[DFT (PBE)] Hf3NbN4 [Pm-3m, No. 221], substitutional oxygen on the nitrogen site (O_N) (next to 6 Hf), 1 in 16: density of states within about 0.4 eV of the Fermi energy = 0.370 states/eV per atom